DFT results

compound & symmetry & system & method & result \\
\hline
CH$_{5}$ClNO$_{3}$PZn & P2$_{1}$/c, no. 14 & - & r2SCAN+rVV10 & average N vibrational frequency ω$_{av}$ 710 cm^-1; average H vibrational frequency ω$_{av}$ 1738 cm^-1; average Zn vibrational frequency ω$_{av}$ 178 cm^-1; average C vibrational frequency ω$_{av}$ 801 cm^-1; average P vibrational frequency ω$_{av}$ 620 cm^-1; average O vibrational frequency ω$_{av}$ 494 cm^-1 \\
K2SnAs2S6 & P-3 & at 300 K & r2SCAN+rVV10 & median mean free path of heat carriers 15 nm; thermal-conductivity-weighted median phonon group velocity 2.1 km s⁻¹; τ$_{median}$ of heat-conducting phonons 5.5 ps \\
strontium silicofluoride & R$\bar{3}$m, no. 166 & n-type carriers & HSE06+SOC & absolute Seebeck coefficient S(T = 900 K) at doping level N = 1e+18 cm⁻³ -548 μV K⁻¹; absolute Seebeck coefficient S(T = 900 K) at doping level N = 1e+19 cm⁻³ -351 μV K⁻¹; absolute Seebeck coefficient S(T = 900 K) at doping level N = 1e+20 cm⁻³ -167 μV K⁻¹ \\
AgIn(SeO$_{4}$)$_{2}$ & C2/m, no. 12 & - & r2SCAN & highest lattice vibrational frequency 960 cm^-1; highest LO phonon frequency at Γ 960 cm^-1; mean vibrational frequency 368 cm^-1; Debye temperature Θ$_{D}$ based on the mean phonon frequency ⟨ω⟩ 705 K; max. phononic bandgap width 254 cm^-1; zero-point vibrational energy 68.4 meV/atom \\
potassium biselenite & P$\bar{1}$, no. 2 & mobile holes (h⁺) & HSE06+SOC & absolute Seebeck coefficient S(T = 300 K) at doping level N = 1e+18 cm⁻³ 712 μV K⁻¹; absolute Seebeck coefficient S(T = 300 K) at doping level N = 1e+19 cm⁻³ 514 μV K⁻¹; absolute Seebeck coefficient S(T = 300 K) at doping level N = 1e+20 cm⁻³ 316 μV K⁻¹; absolute Seebeck coefficient S(T = 300 K) at doping level N = 1e+21 cm⁻³ 124 μV K⁻¹ \\
Sc$_{3}$As$_{2}$S & Immm, no. 71 & - & r2SCAN & u$_{rms}$(Sc) along a at 298 K 0.081 Å; RMS atomic displacement (Sc, b axis, 298 K) 0.081 Å; rms displacement of Sc along c at 298 K 0.080 Å; u$_{rms}$(As) along a at 298 K 0.071 Å; RMS atomic displacement (As, b axis, 298 K) 0.070 Å; rms displacement of As along c at 298 K 0.071 Å \\
SrAu$_{2}$O$_{4}$ & I4$_{1}$/a, no. 88 & evaluated at temperature T = 600 K & r2SCAN & single-grain lattice thermal conductivity κ$_{l}$ (a axis, 100 nm grain) 4.4 W/m-K; lattice thermal conductivity along the b axis within a single 100 nm grain 4.4 W/m-K; grain-interior phonon thermal conductivity parallel to c at 100 nm grain size 5.5 W/m-K \\
Si$_{2}$Se & Cmcm, no. 63 & - & HSE06+SOC & n$_{i}$ at 300 K 9.3e+14 per cm³; n$_{i}$ at 600 K 3e+17 per cm³; n$_{i}$ at 900 K 2.6e+18 per cm³ \\